DFT results

According to GGA-PBEsol, Pd3PtAg2Ga2 in I4mm has an average DOS within approximately ±0.4 eV of the Fermi level of 0.280 states/eV per atom, a GH of 54.65 GPa, a Young's modulus (Voigt–Reuss–Hill average) of 147.7 GPa, a max. Γ phonon freq. (computed cell) of 228.8 cm-1, a mixing energy relative to Pt2AgGa and Pd2AgGa in the P4/mmm structure of -5.035 meV per atom and a ν (Hill average) of 0.352.

At the r²SCAN level, YGa2 in P63/mmc (in the unit cell of CaGa2) shows an average DOS within approximately ±0.4 eV of the Fermi level of 0.414 states/eV per atom and a max. Γ phonon freq. (computed cell) of 214.5 cm-1.

At the LDA level, SrCaN4 in C2 shows an average DOS within approximately ±0.4 eV of the Fermi level of 0.457 states/eV per atom.

At the rMS-RPBEl level, SrPt4O8 in R-3m (in the unit cell of SrNi4O8) shows an average DOS within approximately ±0.4 eV of the Fermi level of 0.574 states/eV per atom.

At the r²SCAN level, Pd3Pt5 in Amm2 shows an average DOS within approximately ±0.4 eV of the Fermi level of 1.600 states/eV per atom, a GH of 43.63 GPa, a Young's modulus (Voigt–Reuss–Hill average) of 123.2 GPa, a max. Γ phonon freq. (computed cell) of 216.3 cm-1, a ν (Hill average) of 0.412 and a polycrystalline longitudinal sound velocity of 4.068 km/s.

At the LDA level, Ba2SrCu6Al3 in C2/m (remark: doubtful: the k-mesh, or the interpolation on it, may be too coarse) shows an average DOS within approximately ±0.4 eV of the Fermi level of 0.588 states/eV per atom.

At the LDA level, ZnIn2Se4 in Fd-3m shows an average DOS within approximately ±0.4 eV of the Fermi level of 0.282 states/eV per atom.

According to optB86b-vdW, VNi5 in Cmmm has an average DOS within approximately ±0.4 eV of the Fermi level of 1.131 states/eV per atom.

At the HISS level, Y6Ge3SeS2 in C2/m shows an average DOS within approximately ±0.4 eV of the Fermi level of 0.140 states/eV per atom and a mixing energy relative to Y2GeSe and Y2GeS in the R-3m structure of 3.590 meV per atom.

At the GGA-PBEsol level, FeIr3 in P4/mmm (+2.25% isotropic strain within the (001) plane) shows an average DOS within approximately ±0.4 eV of the Fermi level of 1.101 states/eV per atom, a max. Γ phonon freq. (computed cell) of 222.0 cm-1, a largest on-site spin moment of 2.479 μ_B, an E_strained − E_unstrained of 21.02 meV per atom and a mean biaxial stress (tension positive) of 10.52 GPa.

According to HSE, In2CuGa3O6 in C2/m has an average DOS within approximately ±0.4 eV of the Fermi level of 0.161 states/eV per atom and a mixing energy relative to CuGaO2 and InGaO2 in the R-3m structure of 112.6 meV per atom.

According to rSCAN, TaRh2Al in P4/mmm has an average DOS within approximately ±0.4 eV of the Fermi level of 0.489 states/eV per atom.

At the GGA-PBEsol level, MgTa2O5 in Cmcm shows an average DOS within approximately ±0.4 eV of the Fermi level of 0.136 states/eV per atom.

According to HSE, Sr2Ir in Fm-3m has an average DOS within approximately ±0.4 eV of the Fermi level of 0.635 states/eV per atom.

At the r²SCAN level, WAlSeS3 in Amm2 (remark: doubtful: the cells may differ in a second way, such as a distortion that only some of them made, so their differences needn't come from the stated change) shows an average DOS within approximately ±0.4 eV of the Fermi level of 0.313 states/eV per atom.

At the revTPSS level, SiGe4C in Cm shows an average DOS within approximately ±0.4 eV of the Fermi level of 0.071 states/eV per atom.

According to LDA, In7N3Sb4 in R3 (under 6 GPa) has an average DOS within approximately ±0.4 eV of the Fermi level of 0.183 states/eV per atom.

At the LDA level, Sn7Ge in I-42m shows an average DOS within approximately ±0.4 eV of the Fermi level of 0.494 states/eV per atom and a max. Γ phonon freq. (computed cell) of 155.8 cm-1.

At the r²SCAN level, TaNb3Au in Cm shows an average DOS within approximately ±0.4 eV of the Fermi level of 0.896 states/eV per atom, a max. Γ phonon freq. (computed cell) of 225.5 cm-1 and a mixing energy relative to Ta4Au and Nb4Au in the I4/m structure of 0.473 meV per atom.

According to GGA-PBEsol, alpha-zirconium monosilicide in Pnma has an average DOS within approximately ±0.4 eV of the Fermi level of 0.310 states/eV per atom.

At the r2SCAN+D3(BJ)-ATM level, Ti5VCN5 in P3m1 shows an average DOS within approximately ±0.4 eV of the Fermi level of 0.427 states/eV per atom.

At the r²SCAN level, CrCo2Ga in I4/mmm shows an average DOS within approximately ±0.4 eV of the Fermi level of 0.815 states/eV per atom, a spin polarisation in the vicinity of the Fermi level of 57.38 %, a max. Γ phonon freq. (computed cell) of 289.6 cm-1 and a largest on-site spin moment of 1.700 μ_B.

At the WC level, CaPtGeSi2 in Fmm2 shows an average DOS within approximately ±0.4 eV of the Fermi level of 0.292 states/eV per atom.

According to GGA-PBEsol, ZrTiTa10 in C2/m has an average DOS within approximately ±0.4 eV of the Fermi level of 1.399 states/eV per atom, a GH of 56.22 GPa, a Young's modulus (Voigt–Reuss–Hill average) of 153.0 GPa, a max. Γ phonon freq. (computed cell) of 186.8 cm-1, a mixing energy relative to TiTa5 and ZrTa5 in the Cmmm structure of 4.322 meV per atom and a ν (Hill average) of 0.361.

According to rMS-RPBEl, NbMoS4 in Pm has an average DOS within approximately ±0.4 eV of the Fermi level of 0.495 states/eV per atom.

According to r²SCAN, half-Heusler CuMgSb (remark: doubtful) has an average DOS within approximately ±0.4 eV of the Fermi level of 0.094 states/eV per atom.

According to r²SCAN, Pd2AgZn in P-1 has an average DOS within approximately ±0.4 eV of the Fermi level of 0.402 states/eV per atom and a max. Γ phonon freq. (computed cell) of 222.8 cm-1.

At the GGA-PBEsol level, NbWRuNi in P-1 shows an average DOS within approximately ±0.4 eV of the Fermi level of 0.748 states/eV per atom and a max. Γ phonon freq. (computed cell) of 257.3 cm-1.

At the LDA level, MnSi4 in I4/mmm shows an average DOS within approximately ±0.4 eV of the Fermi level of 0.559 states/eV per atom, a spin polarisation in the vicinity of the Fermi level of -9.48 % and a largest on-site spin moment of 0.337 μ_B.

At the r2SCAN+SOC level, Ti3NbC in Pm-3m shows an average DOS within approximately ±0.4 eV of the Fermi level of 1.003 states/eV per atom.

At the r2SCAN+rVV10 level, Fe2Pd7 in Fmmm shows an average DOS within approximately ±0.4 eV of the Fermi level of 0.628 states/eV per atom, a spin polarisation in the vicinity of the Fermi level of -51.07 % and a largest on-site spin moment of 3.552 μ_B.

At the HSE level, Ca2RuRhN2 in Pmmm shows an average DOS within approximately ±0.4 eV of the Fermi level of 0.374 states/eV per atom.